DFT results

Compound  Symmetry  Method  Result
Y6PtAg5  Cmmm, #65  r2SCAN meta-GGA  spectral width of the hyperbolic regime 0.00 eV; average interband ε₂ between 800 and 2500 nm 28
Tb2FeC4  Ibam  r2SCAN meta-GGA  ρλ figure of merit along the worst transport axis 552 ×10⁻¹⁶ Ω m²
ZrPd12Al3  P4/mmm, #123  r2SCAN meta-GGA  absorption cross section per unit volume of a small sphere in water from 400 to 700 nm 12 μm²/μm³; absorption cross section per unit volume of a small sphere in water from 700 to 1350 nm 4.5 μm²/μm³
C11H16N4O2S  P-1, #2  r2SCAN+SOC  energy separation of the spin-split valence bands 0.00 meV; valence-band spin-splitting coefficient α 0.00 eV Å; conduction-band spin splitting 0.00 meV; spin-splitting parameter α of the conduction band 0.00 eV Å
BaSr4  R-3m  r2SCAN meta-GGA  ρλ figure of merit along the worst transport axis 98.5 ×10⁻¹⁶ Ω m²
Cd(BH4)2  P42nm  r2SCAN meta-GGA  splitting of the top two valence bands 0.00 eV
Y2CrO6  C2/c, #15  r2SCAN meta-GGA  average Y Bader charge 2.26 e; average Cr Bader charge 2.18 e; average O Bader charge -1.12 e
Na3Cr2ZrS6  C2/m  r2SCAN meta-GGA  formation energy -1.40 eV per atom